Simulation summary

Within PBEsol, Pb3MgSnS5 (space group No. 160) (remark: without LO-TO splitting) is found to have a highest phonon wavenumber at q = 0 (without LO–TO splitting) of 275 cm⁻¹.